LaAuAgGe2 in I-4m2, tetragonal, (100) facet, film thickness 8.7 Å by HSE06 -> computed band gap E_g 0.00 eV
A7 elemental antimony by r2SCAN (remark: doubtful) -> electronic density of states near the Fermi level (within about 0.4 eV) 0.135 states/eV per atom
Mg2PtSn in P4/mmm, tetragonal by vdW-DF2 -> heat of formation -0.52 eV per atom
Tl2ReCl2Br4 in C2/m, (110) surface, 5.7 Å film by PBEsol (remark: not the ground state) -> IP 5.49 eV
FeCu8 in I4/mmm, tetragonal by HSE12 (remark: not the ground state) -> computed band gap E_g 0.00 eV
Sc4SbTeS2 in P2/m by r2SCAN-L -> heat of formation -1.56 eV per atom
TaVRh6 in P4/mmm, tetragonal, neutral vanadium on the Ta site, supercell size: 32 atoms by HSE06 -> electronic density of states near the Fermi level (within about 0.4 eV) 0.407 states/eV per atom
ScCu5 in P6/mmm by HISS -> electronic density of states near the Fermi level (within about 0.4 eV) 0.370 states/eV per atom
MnNi6Zn in P-6m2, hexagonal, neutral Ni-site vacancy (site 1 of 2), 24-atom supercell, referenced to the pure elements by MACE-MPA-0 (machine-learned potential) -> defect formation enthalpy ΔH_f 1.33 eV
Hf5CuPb3 in P63/mcm, hexagonal, Pb-site In, site fraction 1/12 by PET-MAD-S 1.6 (machine-learned potential) -> substitution energy E_sub -0.19 eV
Rb2TeSe2 in Cmc21, orthorhombic by LDA -> computed direct band gap 0.796 eV
europium(II) thiosilicate in P21/m, monoclinic by PBEsol -> largest local spin magnetic moment μ_spin 6.850 Bohr magnetons
Ag2In, (101) slab, roughly 8 Å in thickness, a {610} face of the cubic parent, outermost indium substituted with tin by WC (remark: doubtful) -> electronic density of states near the Fermi level (within about 0.2 eV) 0.364 states/eV per atom
Heusler TiNi2Sn, Sn-site Si, site fraction 1/8 by LDA -> electronic density of states near the Fermi level (within about 0.4 eV) 0.660 states/eV per atom
Co4Pd2Ni in R3m, (11-20) surface, 5.1 Å film by PBEsol -> total magnetic moment per atom 1.22 μ_B/atom
MgSn4Te5 in R-3m, (11-20) surface, 6.6 Å film by HSE03 -> IP 4.65 eV